DFT results

With DFT-PBEsol, we obtain for Ti4C2TeSe [P-6m2] an E_f of -1.01 eV per atom.
Calculations on Ru2TaVO8 [Imm2] (under biaxial strain of -1.2% in the (010) plane) with PET-MAD-S 1.6 (machine-learned potential) yield an E_strained − E_unstrained of 5.326 meV atom⁻¹ and a ⟨σ_∥⟩ (tension positive) of -7.020 GPa.
With PET-OMat-S (machine-learned potential), we obtain for PdLi6 [R-3m] a volume per atom of 16.5 Å³/atom.
With DFT (LDA), we obtain for Mg4ZnHgAs4 [P3m1] (-4.5% uniaxial strain along [0001]) a volume per atom of 19.6 Å³/atom.
Calculations on HfZr2Pt4Ge4 [Immm] (at 4 GPa) with DFT-PBEsol (remark: doubtful: the average over energy may be far from the value at the Fermi level itself, and can even change the other way) yield an electronic density of states near the Fermi level (within about 0.4 eV) of 0.345 states/eV per atom.
Calculations on GeSnS2Se2 [Cm] with rVV10 yield a volume per atom of 23.7 Å³/atom.
Calculations on C4H8N10O8 [P-1] (under biaxial strain of -0.8% in the (010) plane) with r2SCAN+rVV10 (remark: doubtful) yield a directionally averaged hole effective mass (harmonic mean) of 5.391 m_0.
Calculations on PbZnSe2 [P4/mmm] with DFT-r2SCAN yield an E_f of -0.10 eV per atom.